Calculated properties

formula, system, method, remark, work function of the bare surface [eV]
unmodified titanium (0001), "ordered monolayer of the carboxylic acid C5H10O2 (R-COOH → RCOO* + ½ H2, R = butyl), packing density 4.49 molecules/nm², 1 per supercell", BEEF-vdW on rev-vdW-DF2 geometries, not checked against measurements; r2SCAN+rVV10's magnetism here may be an artefact, 4.53
bare (100) surface of TiN, "ordered monolayer of the alcohol C18H38O (R-OH → RO* + ½ H2, R = octadecyl), packing density 3.2 molecules/nm², 2 per supercell", optB88-vdW on rev-vdW-DF2 geometries, not checked against measurements; noisy by about 0.05 eV, 3.20
bare Ni(111), "ordered monolayer of the alkyne C10H18 (R-C≡CH → RCC* + ½ H2, R = octyl), 5.5 molecules per nm², 2 per cell", optB88-vdW on rev-vdW-DF2 geometries, not checked against measurements; noisy by about 0.05 eV, 5.39
bare Ir(111), "ordered monolayer of the amine C10H6F17N (R-NH2 → RNH2*, R = 1H,1H,2H,2H-perfluorodecyl), 2.24 molecules per nm², 1 per cell", rev-vdW-DF2, not checked against measurements, 5.79
bare Pt(111), "ordered monolayer of the alkyne C12H5F17 (R-C≡CH → RCC* + ½ H2, R = 1H,1H,2H,2H-perfluorodecyl), 3 molecules per nm², 1 per cell", optB88-vdW on rev-vdW-DF2 geometries, not checked against measurements; noisy by about 0.05 eV, 5.99